First-principles data

With PBEsol, we obtain for Ruddlesden-Popper-type Ba<sub>4</sub>Ti<sub>3</sub>O<sub>10</sub> ((001) film at +2% biaxial strain, space group Fmm2) (remark: not checked against measurements) a lowest optical phonon frequency at q = 0 (34-atom cell, no non-analytic correction) of 63 cm^-1 and a highest Γ-point optical phonon frequency (34-atom cell, without LO-TO splitting) of 753 cm^-1.